crystal & case & functional & remark & Zn 2p XPS binding energy shift vs. the mean over Zn atoms in the defect-free film [eV] \\
\hline
amorphous InGaZnO4 (cooled at 270 K/ps) & Zn atom (neighbours O at 1.89, 1.94 and 2.07 Å; H at 1.71 Å; nearest metal Ga at 2.66 Å; 1.71 Å from the defect) at interstitial H (charge -1; as H on metal; nearest metals Zn at 1.7 Å, In at 1.8 Å, Zn at 2.9 Å, Ga at 3.2 Å and In at 3.4 Å) & LAK ΔSCF on r2SCAN geometries & not checked against measurements; a learned potential made the glass; usually not the lowest form at this charge; includes a lasting rearrangement of the glass; without the cell's charged background, about 0.2 eV higher per unit of positive charge & 0.57 \\